{"compound": "4H-SiC", "space_group": "P63mc", "system": "Er on C's site, 4H polytype, quasi-cubic (k) C site, charge +2, 1 unpaired electron, Er relaxed off the site, no free-carrier scattering, averaged over directions", "method": "r²SCAN + T-matrix and Boltzmann transport", "remark": "this method missed its lab check on dopants that give free carriers; the defect's scattering is probably a little low; leaves out scattering by the defect's spin or reorientation", "defect concentration giving ΔκL/κL,0 = −10% at 300 K [per cm³]": 6.9e+17, "defect concentration giving ΔκL/κL,0 = −50% at 300 K [per cm³]": 1.4e+19}